Task: estimate the HSE03 result for BaSrTi2O6 (BST50) [Fm-3m, cubic] (remark: doubtful: it includes the strain energy of another functional's geometry).
Answer: ΔH_mix relative to SrTiO3 (Pm-3m) and BaTiO3 (Pm-3m) 6.276 meV/atom